Q: What does r2SCAN give for V2Cr2C3 (C2/m)?
A: The mean interband ε2 from 800 to 2500 nm is 42.

Q: What does r2SCAN give for tetragonal Ba2Pt4ZnSb3 (P-4m2)?
A: The mean interband ε2 from 800 to 2500 nm is 20.

Q: What does r2SCAN give for tetragonal Ba2Ga3Al4Sn (P-4m2)?
A: The mean interband ε2 from 800 to 2500 nm is 25.

Q: What does r2SCAN give for orthorhombic Sr4Pt3Ga (Pmm2)?
A: The mean interband ε2 from 800 to 2500 nm is 20.

Task: estimate the r2SCAN result for hexagonal Ta2GaB (P63/mmc).
Answer: mean interband ε2 from 800 to 2500 nm 24

Task: estimate the r2SCAN+rVV10 result for monoclinic NiPtS4 (C2/m).
Answer: mean interband ε2 from 800 to 2500 nm 16

Task: estimate the r2SCAN result for LaYMgAg (F-43m).
Answer: mean interband ε2 from 800 to 2500 nm 31

Task: estimate the r2SCAN result for tetragonal Ag2Au6Zn (P42/mnm).
Answer: mean interband ε2 from 800 to 2500 nm 24

Task: estimate the r2SCAN result for tetragonal SrPt2Sb2 (I4/mmm).
Answer: mean interband ε2 from 800 to 2500 nm 14

Task: estimate the r2SCAN result for orthorhombic YNi5P3 (Cmcm).
Answer: mean interband ε2 from 800 to 2500 nm 34

Q: What does r2SCAN give for CaRu6As4 (P-6m2)?
A: The mean interband ε2 from 800 to 2500 nm is 41.

Q: What does r2SCAN give for tetragonal Hf2CuAg3 (P4mm)?
A: The mean interband ε2 from 800 to 2500 nm is 24.

Q: What does r2SCAN give for trigonal InAl2Ge2 (P-3m1)?
A: The mean interband ε2 from 800 to 2500 nm is 22.

Q: What does r2SCAN give for Zr2NiP (Amm2)?
A: The mean interband ε2 from 800 to 2500 nm is 31.

Task: estimate the r2SCAN result for tetragonal KInGe (P4/nmm).
Answer: mean interband ε2 from 800 to 2500 nm 3.5

Task: estimate the r2SCAN result for tetragonal SrCaZn (P4/mmm).
Answer: mean interband ε2 from 800 to 2500 nm 24